Simulation summary

We ran LAK on r2SCAN geometries on an O atom (bonded to 3 Ga; 3.62 Å from the defect) at an O vacancy holding one H (charge -1; as H on metal; the missing O was bonded to 2 Ga and 2 Zn; nearest metals Ga at 1.1 Å, Ga at 1.7 Å, Zn at 2.5 Å, Ga at 3.2 Å and Zn at 3.4 Å) in amorphous gallium zinc oxide with an atomic Ga:Zn ratio of 2:1 (remark: such values missed their lab check; a learned potential made the glass; metals trap two of the electrons, and in HSE06 such forms are almost never as stable as charge +1; includes a lasting rearrangement of the glass) and found that its oxygen-17 quadrupolar coupling C_Q is 5.83 MHz.
When an O atom (bonded to 3 In and 1 Zn at 2.07 to 2.37 Å) in amorphous 2:1:3 indium-gallium-zinc oxide (quenched, defect-free, sample ID 2) is calculated with HSE06 on r2SCAN geometries (remark: such values missed their lab check; a learned potential made the glass), the oxygen-17 quadrupolar coupling C_Q is 2.98 MHz.
When an O atom (bonded to 3 In and 1 Zn; 2.58 Å from the defect) at interstitial H (charge -1; as H on metal; nearest metals In at 1.8 Å, Zn at 2.1 Å, In at 2.6 Å, Zn at 2.8 Å and In at 3.0 Å) in amorphous In-Ga-Zn oxide (In:Ga:Zn = 4:1:1) is calculated with LAK on r2SCAN geometries (remark: such values missed their lab check; a learned potential made the glass; usually not the lowest form at this charge), the oxygen-17 quadrupolar coupling C_Q is 2.19 MHz.
When an O atom (bonded to 2 In and 1 Ga at 1.89 to 2.16 Å) in amorphous indium gallium oxide with an atomic In:Ga ratio of 2:1 (quenched, defect-free, sample ID 2) is calculated with DFT-r2SCAN (remark: such values missed their lab check; a learned potential made the glass), the oxygen-17 quadrupolar coupling C_Q is 4.95 MHz and the η_Q is 0.25.
We ran HSE06 on r2SCAN geometries on an O atom (bonded to 3 In and 1 Zn at 2.04 to 2.40 Å) in amorphous 2:1:1 indium-gallium-zinc oxide (quenched, defect-free, sample ID 7) (remark: such values missed their lab check; a learned potential made the glass) and found that its oxygen-17 quadrupolar coupling C_Q is 2.83 MHz.
When an O atom (bonded to 1 In and 2 Zn at 1.83 to 2.03 Å) in amorphous InGaZnO4 of low density (4.75 g/cm³) (defect-free, quenched sample 2) is calculated with DFT-r2SCAN (remark: such values missed their lab check; a learned potential made the glass), the oxygen-17 quadrupolar coupling C_Q is 5.29 MHz and the η_Q is 0.36.
We ran HSE06 on r2SCAN geometries on an O atom (bonded to 1 In and 3 Zn; to 3 Zn without the defect; 3.70 Å from the defect) at interstitial H (charge +1; as a hydroxyl; nearest metals Zn at 2.5 Å, In at 2.6 Å, In at 2.7 Å, In at 3.1 Å and Ga at 3.2 Å) in amorphous 5:1:6 indium-gallium-zinc oxide (remark: such values missed their lab check; a learned potential made the glass) and found that its oxygen-17 quadrupolar coupling C_Q is 2.20 MHz.
We ran LAK on r2SCAN geometries on an O atom (bonded to 1 In and 2 Ga; 3.67 Å from the defect) at an O vacancy (charge +2; the missing O was bonded to 1 Ga and 3 Zn; nearest metals Zn at 2.2 Å, Zn at 2.4 Å, Ga at 2.7 Å, Zn at 2.9 Å and In at 3.5 Å) in amorphous 1:2:1 indium-gallium-zinc oxide (remark: such values missed their lab check; a learned potential made the glass) and found that its oxygen-17 quadrupolar coupling C_Q is 5.70 MHz.
When an O atom (bonded to 3 In and 1 Zn at 1.98 to 2.19 Å) in amorphous 4:2:3 indium-gallium-zinc oxide (quenched, defect-free, sample ID 4) is calculated with DFT-r2SCAN (remark: such values missed their lab check; a learned potential made the glass), the oxygen-17 quadrupolar coupling C_Q is -2.78 MHz and the η_Q is 0.04.
When an O atom (bonded to 2 Ga and 1 Zn; 2.73 Å from the defect) at interstitial H (charge -1; as H on metal; nearest metals Zn at 1.7 Å, Zn at 1.8 Å, Ga at 2.5 Å, Zn at 3.1 Å and Ga at 3.3 Å) in amorphous gallium zinc oxide with an atomic Ga:Zn ratio of 1:1 is calculated with LAK on r2SCAN geometries (remark: such values missed their lab check; a learned potential made the glass; usually not the lowest form at this charge), the oxygen-17 quadrupolar coupling C_Q is 5.63 MHz.
When an O atom (bonded to 3 In and 1 Ga; 2.70 Å from the defect) at interstitial H (charge -1; as a hydroxyl; nearest metals In at 2.6 Å, Ga at 2.8 Å, Ga at 2.8 Å, In at 2.9 Å and Ga at 3.0 Å) in amorphous indium gallium oxide with an atomic In:Ga ratio of 3:1 is calculated with DFT-r2SCAN (remark: such values missed their lab check; a learned potential made the glass; it may ionize in a larger cell; metals trap two of the electrons, and in HSE06 such forms are almost never as stable as charge +1; the sign means little, as η is near 1), the oxygen-17 quadrupolar coupling C_Q is 2.76 MHz and the η_Q is 0.93.
When an O atom (bonded to 1 Ga and 2 Zn; 3.51 Å from the defect) at interstitial H (charge +1; as a hydroxyl; nearest metals Ga at 2.4 Å, Zn at 2.5 Å, Zn at 2.6 Å, Zn at 3.1 Å and Ga at 3.2 Å) in amorphous 5:1:3 indium-gallium-zinc oxide is calculated with HSE06 on r2SCAN geometries (remark: such values missed their lab check; a learned potential made the glass; includes a lasting rearrangement of the glass), the oxygen-17 quadrupolar coupling C_Q is 3.47 MHz.
When an O atom (bonded to 1 In and 3 Zn; 3.42 Å from the defect) at an O vacancy (charge +2; the missing O was bonded to 1 In and 3 Zn; nearest metals Zn at 1.7 Å, In at 2.0 Å, Zn at 2.6 Å, Zn at 3.1 Å and Zn at 3.2 Å) in amorphous indium zinc oxide with an atomic In:Zn ratio of 1:3 is calculated with HSE06 on r2SCAN geometries (remark: such values missed their lab check; a learned potential made the glass), the oxygen-17 quadrupolar coupling C_Q is 2.48 MHz.
We ran HSE06 on r2SCAN geometries on an O atom (of a hydroxyl; neighbours In at 2.19 Å (which has 5 O), In at 2.24 Å (7 O), In at 2.28 Å (6 O); H at 1.004 Å; 1.0 Å from the defect) at interstitial H (charge -1; as a hydroxyl; nearest metals In at 2.4 Å, In at 2.5 Å, In at 2.6 Å, In at 2.8 Å and In at 3.1 Å) in a-In2O3 (remark: such values missed their lab check; a learned potential made the glass; the structure isn't a minimum in HSE06; metals trap two of the electrons, and in HSE06 such forms are almost never as stable as charge +1; includes a lasting rearrangement of the glass) and found that its oxygen-17 quadrupolar coupling C_Q is -3.32 MHz and its η_Q is 0.69.
When an O atom (bonded to 1 Ga and 3 Zn; 2.55 Å from the defect) at an O vacancy (charge 0; the missing O was bonded to 1 In, 1 Ga and 2 Zn; nearest metals Ga at 1.8 Å, Zn at 1.9 Å, Zn at 2.4 Å, In at 2.5 Å and In at 3.4 Å) in amorphous 3:1:2 indium-gallium-zinc oxide is calculated with LAK on r2SCAN geometries (remark: such values missed their lab check; a learned potential made the glass), the oxygen-17 quadrupolar coupling C_Q is 4.15 MHz.
We ran DFT-r2SCAN on an O atom (bonded to 1 In and 2 Ga; 3.05 Å from the defect) at an O vacancy holding one H (charge -1; as H on metal; the missing O was bonded to 3 In and 1 Ga; nearest metals Ga at 2.0 Å, In at 2.3 Å, In at 2.3 Å, In at 2.8 Å and Zn at 3.5 Å) in amorphous 3:2:1 indium-gallium-zinc oxide (remark: such values missed their lab check; a learned potential made the glass; it may ionize in a larger cell; metals trap two of the electrons, and in HSE06 such forms are almost never as stable as charge +1; includes a lasting rearrangement of the glass) and found that its oxygen-17 quadrupolar coupling C_Q is 5.80 MHz and its η_Q is 0.51.
When an O atom (bonded to 2 In and 2 Ga; 3.21 Å from the defect) at an O vacancy (charge 0; the missing O was bonded to 3 In and 1 Ga; nearest metals Ga at 1.8 Å, In at 1.8 Å, In at 2.2 Å, In at 2.5 Å and Ga at 3.3 Å) in amorphous indium gallium oxide with an atomic In:Ga ratio of 1:1 is calculated with DFT-r2SCAN (remark: such values missed their lab check; a learned potential made the glass), the oxygen-17 quadrupolar coupling C_Q is -2.06 MHz and the η_Q is 0.53.
When an O atom (bonded to 2 In and 1 Ga; 1.66 Å from the defect) at interstitial H (charge -1; as a hydroxyl; nearest metals Zn at 2.4 Å, In at 2.5 Å, In at 2.5 Å, In at 2.6 Å and In at 2.9 Å) in amorphous 2:3:1 indium-gallium-zinc oxide is calculated with LAK on r2SCAN geometries (remark: such values missed their lab check; a learned potential made the glass; metals trap two of the electrons, and in HSE06 such forms are almost never as stable as charge +1; includes a lasting rearrangement of the glass), the oxygen-17 quadrupolar coupling C_Q is 4.08 MHz.
We ran HSE06 on r2SCAN geometries on an O atom (bonded to 2 In and 2 Zn at 1.98 to 2.17 Å) in amorphous In-Zn oxide (In:Zn = 5:1) (defect-free, quenched sample 1) (remark: such values missed their lab check; a learned potential made the glass) and found that its oxygen-17 quadrupolar coupling C_Q is -2.49 MHz.
We ran HSE06 on r2SCAN geometries on an O atom (bonded to 4 In at 2.06 to 2.34 Å) in amorphous 2:2:1 indium-gallium-zinc oxide (quenched, defect-free, sample ID 4) (remark: such values missed their lab check; a learned potential made the glass) and found that its oxygen-17 quadrupolar coupling C_Q is -2.39 MHz.
We ran HSE06 on r2SCAN geometries on an O atom (bonded to 1 In, 1 Ga and 1 Zn; 2.94 Å from the defect) at an O vacancy holding one H (charge +1; as H on metal; the missing O was bonded to 1 In and 2 Ga; nearest metals Zn at 2.0 Å, In at 2.3 Å, Ga at 2.7 Å, Ga at 3.1 Å and Ga at 3.4 Å) in amorphous In-Ga-Zn oxide (In:Ga:Zn = 1:4:1) (remark: such values missed their lab check; a learned potential made the glass; includes a lasting rearrangement of the glass) and found that its oxygen-17 quadrupolar coupling C_Q is 5.58 MHz.
We ran DFT-r2SCAN on an O atom (bonded to 1 In, 1 Ga and 1 Zn; 3.44 Å from the defect) at an O vacancy holding one H (charge +1; as H on metal; the missing O was bonded to 2 In and 2 Zn; nearest metals In at 2.1 Å, In at 2.3 Å, Zn at 2.5 Å, Zn at 3.1 Å and In at 3.7 Å) in amorphous In-Ga-Zn oxide (In:Ga:Zn = 2:1:2) (remark: such values missed their lab check; a learned potential made the glass) and found that its oxygen-17 quadrupolar coupling C_Q is 4.17 MHz and its η_Q is 0.35.
When an O atom (bonded to 2 In, 1 Ga and 1 Zn; 2.89 Å from the defect) at interstitial H (charge +1; as a hydroxyl; nearest metals In at 2.6 Å, Zn at 2.7 Å, In at 2.7 Å, Ga at 2.7 Å and In at 2.8 Å) in amorphous 3:1:1 indium-gallium-zinc oxide is calculated with LAK on r2SCAN geometries (remark: such values missed their lab check; a learned potential made the glass; the sign means little, as η is near 1), the oxygen-17 quadrupolar coupling C_Q is 2.15 MHz.
When an O atom (of a hydroxyl; neighbours Ga at 1.88 Å (which has 4 O), In at 2.15 Å (4 O); H at 0.966 Å; 0.97 Å from the defect) at interstitial H (charge -1; as a hydroxyl; nearest metals Ga at 2.4 Å, In at 2.6 Å, Zn at 2.9 Å, Ga at 3.1 Å and Ga at 3.3 Å) in amorphous 1:1:2 indium-gallium-zinc oxide is calculated with HSE06 on r2SCAN geometries (remark: such values missed their lab check; a learned potential made the glass; metals trap two of the electrons, and in HSE06 such forms are almost never as stable as charge +1; includes a lasting rearrangement of the glass), the oxygen-17 quadrupolar coupling C_Q is -6.98 MHz and the η_Q is 0.79.